Calculated properties

W4S4Te3Se (Cm), -2.4% uniaxial strain along [010], other dimensions held / optB88-vdW / theoretical energy band gap: 0.00 eV
Rb4NaH5 (R-3m) / r2SCAN meta-GGA / theoretical energy band gap: 3.32 eV
CsTlF2 (Amm2) / DD-r²SCANH / theoretical energy band gap: 5.90 eV
MgLa2SiSe6 (R-3) / DFT (PBEsol) / theoretical energy band gap: 0.69 eV
N-Nb2O5 (C2/m), -3.6% biaxial strain in the (001) plane, other dimensions held / HSE06 hybrid DFT / theoretical energy band gap: 3.44 eV; vs experiment: unstrained Nb2O5 (amorphous): band gap = 3.4 eV
MnNi5 (P-62m), -2.25% biaxial strain in the (0001) plane / DFT-LDA / theoretical energy band gap: 0.00 eV
ScPt2Pb (Cmcm) / HSE03 / theoretical energy band gap: 0.00 eV
MgCd3Se3Te (Pmm2), +1% biaxial strain in the (001) plane, other dimensions held / SOGGA / theoretical energy band gap: 0.00 eV
Ag3NO3Se (R3c), +1.5% uniaxial strain along [1-100], other dimensions held / LAK / theoretical energy band gap: 1.03 eV
BaLa2SnO6 (R-3) / DSH / theoretical energy band gap: 6.25 eV
Hf6GeAs2 (P-6) / HSE06 hybrid DFT / theoretical energy band gap: 0.00 eV
Ba2TaO4 (I4/mmm) / HSE06 hybrid DFT / theoretical energy band gap: 0.00 eV
C4Br4S3 (P-1) / rVV10 / theoretical energy band gap: 1.02 eV
NbNi2Al8 (Immm) / MN15-L / theoretical energy band gap: 0.00 eV
YTiAu6 (Pmm2) / DFT (PBEsol) / theoretical energy band gap: 0.00 eV
Fr3HI2 (P-3m1) / PBEsol+SOC / theoretical energy band gap: 2.42 eV